Calculated properties

When the reaction (CH3)3CNH2* → (CH3)3CNH* + H* on Mo(110) precovered with 10.7 F per nm² (1.12 nm² cell) is calculated with harmonic transition-state theory on r2SCAN+rVV10//rev-vdW-DF2 (remark: the same calculation in rev-vdW-DF2 missed its lab check on clean surfaces' barriers; the layer rearranges into a higher form than its reference, and a lower one may exist; the layer has a lower arrangement that the search missed; may be too fast, as any rise to the separated fragments isn't counted), the 200 °C forward rate constant, log10(k/s⁻¹) is 3.4, the 300 °C forward rate constant, log10(k/s⁻¹) is 5.0 and the 400 °C forward rate constant, log10(k/s⁻¹) is 6.2.

We ran harmonic transition-state theory on rev-vdW-DF2 on the reaction N2H4* → NH2NH* + H* on Ru(10-15) precovered with 2.4 Me-amd per nm² (1.69 nm² cell, Me-amd: N,N'-dimethylacetamidinate) (remark: this method missed its lab check on clean surfaces' barriers; the barrier may be too high, as the path starts above the reactants' lowest state) and found that its 200 °C forward rate constant, log10(k/s⁻¹) is 7.0, its 300 °C forward rate constant, log10(k/s⁻¹) is 8.1, its 400 °C forward rate constant, log10(k/s⁻¹) is 8.9 and its log₁₀(k_−1/s⁻¹), reverse step, per site with θ = 1 for each reacting adsorbate, T = 300 °C is 4.2.